{"compound": "BaCa2Br6", "space_group": "P-31m", "method": "PET-OMat-S (machine-learned potential)", "Voigt–Reuss–Hill shear modulus [GPa]": 7.01, "isotropic Young's modulus in the Voigt–Reuss–Hill (VRH) scheme [GPa]": 18.77, "elastic modulus C11 [GPa]": 31.03, "elastic modulus C12 [GPa]": 17.23, "elastic modulus C13 [GPa]": 15.13, "elastic modulus C33 [GPa]": 21.46}
{"compound": "ordered LuGaSi0.5Ge1.5O7", "space_group": "No. 12", "method": "SevenNet-0 (machine-learned potential)", "Voigt–Reuss–Hill shear modulus [GPa]": 72.55, "isotropic Young's modulus in the Voigt–Reuss–Hill (VRH) scheme [GPa]": 195.5, "highest phonon frequency at q = 0 for the cell used in the calculation [cm⁻¹]": 834.4, "νH": 0.347, "longitudinal sound speed in the polycrystalline material [km s⁻¹]": 6.620, "vt (polycrystal) [km s⁻¹]": 3.203}